* Ta3N5 (Cmcm), C on N's site, on the 4c site with 4 Ta neighbours at a mean 2.14 Å: DD-RSH-CAM nearest-neighbor C-N distance (charge state +5) 1.34 Å, C dopant offset from the lattice site at q = +5 2.22 Å
* a-InGaZnO (In:Ga:Zn = 5:1:3), In atom (bonded to 6 O at 2.07 to 2.61 Å), defect-free, quenched sample 2: HSE06 on r2SCAN geometries (remark: such values missed their lab check, which had only other elements; a learned potential made the glass) ¹¹⁵In NQCC (C_Q) -296 MHz
* diamond cubic Si (Fd-3m), Cu on Si's site, in the growth that favours it most, with chemical potentials relative to the elements of -0.1 eV for Cu and 0 eV for Si: r2SCAN with HSE06 band edges (remark: not checked against measurements) formation energy in the 0 charge state with the Fermi level at the valence band maximum 2.75 eV, formation energy in the -1 charge state with the Fermi level at the valence band maximum 3.10 eV, formation energy in the -2 charge state with the Fermi level at the valence band maximum 4.17 eV, formation energy for E<sub>F</sub> in the middle of the band gap 2.53 eV
* amorphous In-Ga-Zn oxide (In:Ga:Zn = 2:1:2), O atom (bonded to 2 In and 1 Ga at 1.83 to 2.09 Å), defect-free, quenched sample 3: r2SCAN with semicore states (remark: such values missed their lab check; a learned potential made the glass) nuclear quadrupole coupling constant C_Q of ¹⁷O 5.45 MHz
* Cl⁻ production by DEA to gas-phase BClI<sub>2</sub> with BI<sub>2</sub> as the neutral fragment: CCSD(T)//ωB97X-D3(BJ) (remark: not checked against measurements) thermochemical reaction threshold ΔE(0 K) 1.35 eV
* (0001) facet of LaF<sub>3</sub>, ligand transfer F* + Hacac → acac* + HF, which hands acac to a top La atom (originally bonded to 9 F), 1.33 nm² cell: r2SCAN+rVV10 (remark: not checked against measurements; other bonds change too) energy change from the separated reactants to the products as adsorbed, desorption not included -0.43 eV
* slab model of the orthorhombic Pca21 ZrO<sub>2</sub> (111) surface (free-standing, 10 cation layers), polar axis c, with 4 H2O taken up on each face and 1 × (H⁺ taken off on the positive face and H⁺ added on the negative face) per 46 Å² cell: LDA on r2SCAN+rVV10 geometries (remark: not checked against measurements) specific surface energy (mean of both faces, relative to the crystal and free H2O at 0 K) -0.73 J/m2, E<sub>rel</sub> w.r.t. monoclinic P21/c bulk and H<sub>2</sub>O(g) at 0 K -64.6 meV per cation, parent bulk phase energy with the monoclinic (P21/c) bulk set to zero 40.1 meV per cation, total adsorption energy E<sub>ads</sub> of H<sub>2</sub>O per cell, referenced to the clean film (negative = exothermic) -13.857 eV
* amorphous InGaZnO<sub>4</sub>, In atom (bonded to 6 O; 3.88 Å from the defect) at an O vacancy holding one H (charge +1; as H on metal; the missing O was bonded to 2 In and 1 Zn; nearest metals In at 2.0 Å, In at 2.2 Å, Zn at 2.6 Å, Ga at 3.4 Å and Ga at 3.6 Å): DFT (r2SCAN) (remark: such values missed their lab check, which had only other elements; a learned potential made the glass; includes a lasting rearrangement of the glass) ¹¹⁵In NQCC (C_Q) -222 MHz, electric field gradient asymmetry parameter 0.02
* Y + O dissociation channel of the isolated YO molecule: B2GP-PLYP-D3(BJ)//ωB97X-D3(BJ) (remark: not checked against measurements; an atom's spin-orbit lowering may be too small) bond dissociation energy (BDE) at 0 K 7.22 eV
* fluorinated β-phase Ga<sub>2</sub>O<sub>3</sub>(010) with 11.6 F per square nanometre, ligand transfer F* + AlCl(CH3)2 → CH3* + AlFCl(CH3), which hands CH3 to a top Ga atom (originally bonded to 3 F and 2 O; already with 1 CH3 in place of as many F), 1.37 nm² cell: rev-vdW-DF2//r2SCAN+rVV10 (remark: r2SCAN+rVV10 missed its lab check on barriers; a higher saddle may lie on the way; a lower path may exist; the barrier may be largely the molecule's release from another site; the surface is metastable, as it has a lower form) activation energy from the adsorbed state 1.72 eV, transition-state energy relative to the separated reactants 0.02 eV, barrier for the reverse step, starting from the adsorbed products 0.59 eV
* α-quartz silicon dioxide (#154), vacant O site (Va<sub>O</sub>), net spin 1 μB at charge +1 and 0 μB at charge 0, in a metastable form at charge 0: HISS (remark: one charge is never the lowest (negative U); such values missed their lab check) free-to-bound emission linewidth at 0 K (electron capture in charge state +1) 0.71 eV, FWHM at 0 K of the luminescence from hole capture by a centre of charge 0 0.74 eV
* amorphous Al<sub>2</sub>O<sub>3</sub> surface with an F coverage of 7.2 nm⁻², reaction Al(HCOO)2* + F* → Al vacancy + AlF(HCOO)2(g) at a top Al atom (originally bonded to 2 O and 2 F), 1.11 nm² cell: rev-vdW-DF2//r2SCAN+rVV10 (remark: not checked against measurements; a state may be metastable; one patch of a glass that a learned potential made; the surface is metastable, as it has a lower form) desorption energy of the volatile etch product 2.79 eV
* gold (#225), (111) CTB, under 3% tensile strain along the plane's normal, counting the work against that constant stress: PBEsol on r2SCAN geometries (remark: not checked against measurements) fault energy per unit area 8.1 mJ/m²
* Ru<sub>2</sub>Si (#62), freestanding [100]-oriented nanowire, 0.43 nm in diameter,, 6 atoms per repeat, as Ru4Si2: RPBE on rescaled r2SCAN geometries (remark: this method missed its lab check on elements' work functions) work function Φ 4.32 eV
* wurtzite AlN with Gd on 16.7% of the cation sites, (0001) film at +1% biaxial strain, one quasi-random Al40Gd8N48 cell: DFT-LDA (remark: the same calculation in HSE06 missed its lab check; 4f levels left out) calculated bandgap energy (counting any defect levels) 3.17 eV
* interstitial H in amorphous In-Ga-Zn oxide (In:Ga:Zn = 4:1:1), mean over samples, Fermi level at the conduction band minimum, against ½H2: HSE06 (relaxed in HSE06) (remark: a learned potential made the glass; not checked against measurements) ΔE<sub>f</sub> of the most stable configuration among the sites, q = +1 -1.40 eV, formation energy at the most stable site in charge state -1 (hydride only at charge -1) 0.69 eV